With RPBE, we obtain for diffusion of Ti-site Pd via Ti vacancies in C54-TiSi2 (path: the lowest for long-range travel) (remark: a rival form or path lies close; not checked against measurements) a lowest principal value of the saddle's elastic dipole less the ground state's orientation average (positive if it expands the crystal) of 0.3 eV, a middle principal value of the saddle's elastic dipole less the ground state's orientation average (positive if it expands the crystal) of 7.2 eV and a highest principal value of the saddle's elastic dipole less the ground state's orientation average (positive if it expands the crystal) of 16.9 eV.
With HSE06-D3(BJ)//r2SCAN+rVV10, we obtain for the reaction O-H* + Hf(NMe2)4 → O-Hf(NMe2)3* + HNMe2 (Hf(NMe2)4 = tetrakis(dimethylamido)hafnium) at a full inhibitor layer of methoxytrimethylsilane (bound by SiMe3(OMe) + H* → SiC3H9* + CH4O; 2.5 per nm²), less one molecule per cell, on OH-terminated amorphous HfO2 (6.7 OH nm⁻²) (1.19 nm² cell) (remark: not checked against measurements; one patch of a glass that a learned potential made) a reaction energy (from the separated reactants to the adsorbed products) of -1.73 eV and a reaction energy (from the separated reactants to the separated products) of -1.64 eV.
With r2SCAN + Boltzmann transport with a constant relaxation time, we obtain for YPd in Cmcm, No. 63 (r2SCAN structure, axes a < c < b) (remark: this method missed its lab check on Hall coefficients for a constant mean free path; the mean Hall coefficient's sign depends on the scattering that is assumed; so anisotropic that a polycrystal's value can lie far from the mean) an ordinary weak-field Hall coefficient at 295 K (negative if electron-like) (field along a) of -0.590 ×10⁻¹⁰ m³/C, an ordinary weak-field Hall coefficient at 295 K (negative if electron-like) (field along b) of 0.283 ×10⁻¹⁰ m³/C, an ordinary weak-field Hall coefficient at 295 K (negative if electron-like) (field along c) of -0.625 ×10⁻¹⁰ m³/C and an ordinary weak-field Hall coefficient at 295 K (negative if electron-like) (averaged over directions) of -0.311 ×10⁻¹⁰ m³/C.
Calculations on an O atom (bonded to 2 In, 1 Ga and 1 Zn; 3.34 Å from the defect) at an O vacancy (charge +2; the missing O was bonded to 1 Ga and 2 Zn; nearest metals Zn at 1.9 Å, Zn at 2.0 Å, Ga at 2.2 Å, Zn at 3.3 Å and Ga at 3.5 Å) in a-InGaZnO4 (low density, 5.24 g/cc) with LAK on r2SCAN geometries (remark: such values missed their lab check; a learned potential made the glass; the sign means little, as η is near 1) yield a quadrupole coupling C_Q of ¹⁷O of -1.92 MHz.
With r2SCAN+rVV10, we obtain for the reaction GaMe3 → C3H8Ga* + H* (by C-H scission; GaMe3 = trimethylgallium) at a full inhibitor layer of butanethiol (bound by BuSH → C4H9S* + ½ H2; 5.9 per nm²) on clean Mo(110) surface (1.54 nm² cell) (remark: an unconfirmed saddle) a Bader charge of the reacting C atom at the transition state of -0.69 e and a Bader charge of the reacting H atom at the transition state of -0.10 e.
Calculations on the Ni adatom on the Al-terminated NiAl(111) surface (CsCl structure) (ideal cut, lowest-energy termination) with DFT (PBEsol) (remark: not checked against measurements; this ideal face wouldn't be stable in equilibrium) yield an effective formation energy (against the bulk, stoichiometric crystal at 300 °C) of -0.06 eV.
Calculations on Ge–Ge bond scission in the Ge model cluster GeH(GeH3)F–GeH3 by F⁻(aq) (3 further explicit waters, etchant at 1 mol/L, associative path) with PBE0-D3(BJ)/SMD//B3LYP-D4 (remark: this method missed its lab check; no saddle was found, so a constrained structure stands in for it; in ωB97M-V/SMD it lies below a neighboring minimum, so is no barrier from that side) yield a Gibbs energy of the first transition state relative to the separated reactants (Ge-F forms, 25 °C) of 34.9 kJ/mol.
With HISS, we obtain for Ge on Si's site next to a vacancy of Si in diamond cubic Si in Fd-3m (net spin 0 μB at charge 0 and 1 μB at charge -1, in a metastable form at charge -1) (remark: the spin is unsure) a mass-weighted displacement ΔQ between the charge states (0/-1) of 3.94 amu^½ Å and a largest displacement of an atom between the charge states (0/-1) of 0.36 Å.
Calculations on CH2C adsorbed on Rh(111) precovered with 6.0 CO per nm² (1.01 nm² cell) with RPBE//rev-vdW-DF2 (remark: the same calculation in rev-vdW-DF2 missed its lab check on clean surfaces) yield a formation energy (against CH4(g) and H2(g)) of 2.46 eV and a change in adsorption energy from the clean surface (positive if weaker) of 0.12 eV.
Calculations on an O atom (bonded to 4 In; 3.10 Å from the defect) at an O vacancy (charge +2; the missing O was bonded to 2 In, 1 Ga and 1 Zn; nearest metals Zn at 2.1 Å, In at 2.5 Å, In at 2.5 Å, Ga at 2.7 Å and In at 3.5 Å) in In-Ga-Zn oxide (amorphous, 3:1:1 metal atomic ratio) with DFT (r2SCAN) (remark: not checked against measurements; a learned potential made the glass; includes a lasting rearrangement of the glass; without the cell's charged background, about 0.2 eV higher per unit of positive charge; with the core hole its sign may differ) yield an initial-state O 1s binding-energy shift (relative to its element's mean in the defect-free film) of -0.11 eV and an initial-state O 1s binding-energy shift (relative to the same atom without the defect) of 0.08 eV.
Calculations on the reaction Mo(CO)6 → Mo(CO)5* + CO at a full inhibitor layer of acetylacetone (enol) (bound by Hacac + OH* → C5H7O2* + H2O; 3.6 per nm²), less one molecule per cell, on OH-terminated amorphous Al2O3 (7.2 OH nm⁻²) (1.11 nm² cell) with HSE06-D3(BJ)//r2SCAN+rVV10 (remark: not checked against measurements; one patch of a glass that a learned potential made; the slab has a lower form) yield a transition-state energy (relative to the separated reactants) of 1.29 eV, an activation barrier (from the adsorbed state) of 1.83 eV, a reaction energy (from the separated reactants to the adsorbed products) of 1.07 eV and a reaction energy (from the separated reactants to the separated products) of 0.82 eV.
Calculations on a short-circuited Rh(111)/Hf0.5Zr0.5O2(111)/Rh(111) capacitor with the film in the ferroelectric Pca2_1 phase (6 cation planes thick, ordered alloy, fcc Rh strained to fit the film, abrupt single-domain model, polarization counted from cubic fluorite, polarized from bottom to top, with one O vacancy just above cation plane 1 from the bottom (by its place in the cubic fluorite), on a site that is fourfold in the bulk, one per 45 Å², neutral cell) with LDA on r2SCAN+rVV10 geometries (remark: not checked against measurements) yield a vacancy formation energy (relative to O2 at 0 K, uncorrected) of 4.24 eV.
Calculations on atomic O/Ti(0001), clean surface (coverage 0.84 per nm²) with r2SCAN+rVV10 (remark: the slab's magnetism is unchecked; the slab's magnetism is probably much exaggerated) yield a shortest bond from adsorbate O to surface Ti of 1.92 Å.
With PBEsol on r2SCAN geometries, we obtain for an added Al atom in a-Al3O3N (mean over cells' lowest sites) (remark: not checked against measurements; a learned potential made the glass; a charge between them is left out, as it didn't stay on the guest) a transition level above valence band (+3/+1) of 2.01 eV.
Calculations on the gas-phase reaction VF4 + H2O → VF3(OH) + HF with ωB97M(2)//PBE0-D3(BJ) (remark: not checked against measurements) yield a reaction enthalpy at 298 K of 21.3 kJ/mol.
Calculations on the surface reaction cyclo[C(CH2CH3)(SiI2)CHCHCHCH](ads) → EtCp(ads) + SiI2(ads) on Si-terminated IrSi(011) (b < a < c setting) with harmonic transition-state theory on rev-vdW-DF2 (remark: this method missed its lab check on barriers; a lower path, on which other bonds change too, may exist) yield a log10 of the forward rate constant in s⁻¹ (200 °C) of 3.5, a log10 of the forward rate constant in s⁻¹ (300 °C) of 5.3, a log10 of the forward rate constant in s⁻¹ (400 °C) of 6.6 and a log10 of the backward rate constant in s⁻¹ (300 °C, per site at unit coverages) of 5.3.